{"compound": "orthorhombic Lu3Ir2Ge3", "space_group": "Cmcm", "method": "r²SCAN", "bare plasma frequency ω_pl [eV]": 3.16, "√⟨v_F²⟩ [×10⁵ m/s]": 4.70, "ρ_0λ product [×10⁻¹⁶ Ω m²]": 25.0, "smallest principal plasma frequency [eV]": 2.46, "max. plasma freq. [eV]": 4.11, "resistivity–mean free path product along the best axis [×10⁻¹⁶ Ω m²]": 17.0}
{"compound": "ZrFe4Ag", "space_group": "F-43m", "method": "r²SCAN", "bare plasma frequency ω_pl [eV]": 3.18, "√⟨v_F²⟩ [×10⁵ m/s]": 4.40, "ρ_0λ product [×10⁻¹⁶ Ω m²]": 24.5, "transport spin polarisation [%]": 65}
{"compound": "trigonal MgPd6Cu2", "space_group": "P-3m1", "method": "r²SCAN", "bare plasma frequency ω_pl [eV]": 4.06, "√⟨v_F²⟩ [×10⁵ m/s]": 3.19, "ρ_0λ product [×10⁻¹⁶ Ω m²]": 13.8, "smallest principal plasma frequency [eV]": 3.66, "max. plasma freq. [eV]": 4.75, "resistivity–mean free path product along the best axis [×10⁻¹⁶ Ω m²]": 11.2}
{"compound": "tetragonal MgAu6Ga", "space_group": "P4/mmm", "method": "r²SCAN", "bare plasma frequency ω_pl [eV]": 7.12, "√⟨v_F²⟩ [×10⁵ m/s]": 10.1, "ρ_0λ product [×10⁻¹⁶ Ω m²]": 10.1, "smallest principal plasma frequency [eV]": 7.08, "max. plasma freq. [eV]": 7.13, "resistivity–mean free path product along the best axis [×10⁻¹⁶ Ω m²]": 9.99}
{"compound": "orthorhombic CaVSb3", "space_group": "Pbcm", "method": "r²SCAN+rVV10", "bare plasma frequency ω_pl [eV]": 3.75, "√⟨v_F²⟩ [×10⁵ m/s]": 8.29, "ρ_0λ product [×10⁻¹⁶ Ω m²]": 39.7, "smallest principal plasma frequency [eV]": 0.46, "max. plasma freq. [eV]": 5.03, "resistivity–mean free path product along the best axis [×10⁻¹⁶ Ω m²]": 24.7}
{"compound": "AgTe2Se", "space_group": "I4mm", "method": "r²SCAN+rVV10", "bare plasma frequency ω_pl [eV]": 5.52, "√⟨v_F²⟩ [×10⁵ m/s]": 10.8, "ρ_0λ product [×10⁻¹⁶ Ω m²]": 19.8, "smallest principal plasma frequency [eV]": 2.86, "max. plasma freq. [eV]": 6.45, "resistivity–mean free path product along the best axis [×10⁻¹⁶ Ω m²]": 15.9}
{"compound": "Au7Sb", "space_group": "C2/m", "method": "r²SCAN", "bare plasma frequency ω_pl [eV]": 5.92, "√⟨v_F²⟩ [×10⁵ m/s]": 9.33, "ρ_0λ product [×10⁻¹⁶ Ω m²]": 13.7, "smallest principal plasma frequency [eV]": 5.75, "max. plasma freq. [eV]": 6.09, "resistivity–mean free path product along the best axis [×10⁻¹⁶ Ω m²]": 13.1}
{"compound": "orthorhombic Ag2Au3Ge", "space_group": "Cmmm", "method": "r²SCAN", "bare plasma frequency ω_pl [eV]": 6.98, "√⟨v_F²⟩ [×10⁵ m/s]": 10.8, "ρ_0λ product [×10⁻¹⁶ Ω m²]": 11.5, "smallest principal plasma frequency [eV]": 6.40, "max. plasma freq. [eV]": 7.42, "resistivity–mean free path product along the best axis [×10⁻¹⁶ Ω m²]": 9.99}